C substituting for N at the 180° domain wall on (21-30) in wurtzite AlN, IDB* with kinks 2.5 u.c. apart, migration step = shift of the existing kinks, q = -1, A_wall = 82 Å² per defect
functional: r2SCAN+rVV10
remark: not checked against measurements; uncorrected for its images' field, which can attract the wall
binding energy to the wall (positive if they attract): 0.014 eV
size of its energy difference between the two domains: 0.000 eV

clean (110) facet of W, reaction HfCp(NMe2)3 → C11H22HfN3* + H* (by C-H scission; HfCp(NMe2)3 = (cyclopentadienyl)tris(dimethylamido)hafnium) at a full inhibitor layer of N,N-dimethylaniline (bound by PhNMe2 → C8H10N* + ½ H2; 2.0 per nm²), 1.48 nm² periodic slab model
functional: rev-vdW-DF2//r2SCAN+rVV10
remark: not checked against measurements
transition-state energy (relative to the separated reactants): 0.88 eV
activation barrier (from the adsorbed state): 1.70 eV
shift of the transition-state energy by the inhibitor (inhibited less uninhibited surface, each at its best site): 3.55 eV

an O vacancy in amorphous InGaZnO4, mean over samples, Fermi level at the conduction band minimum, against ½O2
functional: r2SCAN meta-GGA
remark: a learned potential made the glass; not checked against measurements
lowest formation energy plus long-range migration barrier (charge +2): 3.29 eV

zirconia (ZrO2) [P4_2/nmc, tetragonal], beryllium at the zirconium position
functional: r2SCAN with HSE06 band edges
zero phonon line (electron capture at charge +4): 4.67 eV
relaxation energy (electron capture at charge +4): 1.10 eV
mean phonon energy (electron capture at charge +4): 84 meV
lower bound on the Huang Rhys factor (electron capture at charge +4): 13.1
classical barrier to nonradiative capture (electron capture at charge +4): 2.89 eV
emission width at 300 K (electron capture at charge +4): 0.75 eV

gaseous cyclo[C(CH3)(SiH3)CHCHCHCH], 10 Pa in N2 diluent (100 Pa)
functional: unimolecular rate theory on r2SCAN-D4//PBE0-D3(BJ)
remark: the same calculation in ωB97M-V missed its lab check on main-group rates; faster routes may be missing
log10 of an upper bound on the total one-step unimolecular decomposition rate in s⁻¹ (100 °C): -15.1
log10 of an upper bound on the total one-step unimolecular decomposition rate in s⁻¹ (200 °C): -7.8
log10 of an upper bound on the total one-step unimolecular decomposition rate in s⁻¹ (300 °C): -3.1
log10 of an upper bound on the total one-step unimolecular decomposition rate in s⁻¹ (400 °C): 0.1
temperature at which an upper bound on the total one-step unimolecular decomposition rate reaches 0.01 s⁻¹: 330 °C

gaseous TiCl3(StBu), name: (tert-butanethiolato)trichlorotitanium
functional: ωB97M-V//ωB97X-D3(BJ)
remark: the ion is at best metastable
change in the cation's energy on relaxing from the neutral's geometry: -0.42 eV

Pt-rich antiphase boundary on (1 1 1) with displacement vector 1/2[1 0 0] in fluorite PtAl2
functional: r2SCAN + Landauer transport
remark: this method missed its lab check on pure metals' clean boundaries
specific resistance: 0.817 fΩ m²
mean electron reflection probability: 43.1 %
Landauer conductance per area: 0.5274 ×10¹⁵ S/m²

silicon (100) surface in the 2×1 reconstruction with one fluorine atom bonded to each dimer atom, C atom (in CH3; bonded to 3 H, and to Si of the surface) of reacted GaMe3 (split into C2H6Ga (on Si) and CH3 (on Si)), surface coverage 0.85 nm⁻²
functional: r2SCAN+rVV10
remark: other products may be lower
bond length C-H: 1.09 Å
bond length C-Si (to the surface): 1.89 Å
height above the adsorbate-free surface's top heavy atom: -0.4 Å

the gas-phase silylation Ru(EtCp)(dmpd) + SiH4 → Ru(EtCp)(SiH3) + Hdmpd, Hdmpd: 2,4-dimethyl-1,3-pentadiene, dmpd: 2,4-dimethylpentadienyl
functional: ωB97X-D3(BJ)
reaction entropy at 298 K and 1 bar: 87.2 J/(mol K)
zero-point contribution to the reaction enthalpy: -2.1 kJ/mol

reaction TiBr4(g) + 7/2 [AlCl3]2(g) + 13/2 H2(g) → Al3Ti(s) + 4 AlBrCl2(g) + 13 HCl(g)
functional: r2SCAN+rVV10//rev-vdW-DF2
remark: this method missed its lab check, putting depositions too far uphill
electronic reaction energy: 17.80 eV
reaction free energy with each gas at 1 bar (200 °C): 13.13 eV
reaction free energy with each gas at 1 bar (300 °C): 12.20 eV
reaction free energy with each gas at 1 bar (400 °C): 11.28 eV

polar orthorhombic (Pca2_1) HfO2, Y on 3.12% of cation sites, Sc on 3.12% of cation sites, compensating O vacancies on 1.56% of O sites, fully relaxed, single Hf30YScO63 SQS
functional: r2SCAN+rVV10
remark: not checked against measurements
calculated band gap (counting any defect levels): 3.91 eV

atomic F adsorbed on clean Ru(10-10), coverage of 1.09 nm⁻²
functional: vdW-DF2
shortest bond from adsorbate F to surface Ru: 2.18 Å

α-cristobalite SiO2(101) slab terminated by 4.9 single Si–OH groups per nm² of surface, etch step (*O)SiF3 + MeOH(g) → *OH + SiF3(OCH3)(g) (MeOH breaking the last Si-O back bond; once the site has reacted with 2 HF), lateral cell size: 1.63 nm²
functional: r2SCAN+rVV10
remark: this method missed its lab check on barriers; a higher saddle may lie on the way; the saddle covers only a later part of the step
activation barrier (from the adsorbed state): 1.17 eV
transition-state energy (relative to the separated reactants): 0.40 eV

gaseous Ru(acac)(cod), name: (acetylacetonato)(1,5-cyclooctadiene)ruthenium
functional: binary-encounter-Bethe (BEB) theory on Hartree-Fock orbitals with an ωB97M-V threshold
remark: not checked against measurements; Hartree-Fock's electronic state may differ from DFT's
electron-impact ionization rate coefficient (Maxwellian electrons, kT = 2 eV): 1.3e-15 m³/s
electron-impact ionization rate coefficient (Maxwellian electrons, kT = 3 eV): 8.6e-15 m³/s
electron-impact ionization rate coefficient (Maxwellian electrons, kT = 5 eV): 5.1e-14 m³/s
electron-impact ionization rate coefficient (Maxwellian electrons, kT = 10 eV): 2.6e-13 m³/s

gas-phase dissociative electron attachment e⁻ + Pd(allyl)2 → Pd(allyl)⁻ (rearranged) + allyl
functional: ωB97M-V//ωB97X-D3(BJ)
remark: not checked against measurements
thermochemical threshold energy at 0 K: 2.07 eV

Si–O scission in SiO2 by F⁻(aq) with NH4⁺(aq) (cluster model: Si(OSiH3)2F-OSiH3), associative reaction path, 1 M etchant as a preformed complex, 3 added explicit waters
functional: ωB97M-V/SMD//B3LYP-D4
remark: this method missed its lab check
Gibbs energy of the reactant complex relative to the separated reactants (25 °C): 15.6 kJ/mol
Gibbs energy of the first transition state relative to the separated reactants (Si-F forms, 25 °C): 24.6 kJ/mol
Gibbs energy of the first intermediate relative to the separated reactants (adduct, 25 °C): 2.7 kJ/mol
Gibbs energy of the second transition state relative to the separated reactants (Si-O forms, 25 °C): 36.7 kJ/mol
Gibbs energy of the second intermediate relative to the separated reactants (adduct, 25 °C): 29.6 kJ/mol
Gibbs energy of the third transition state relative to the separated reactants (3 H transfers, 25 °C): 70.7 kJ/mol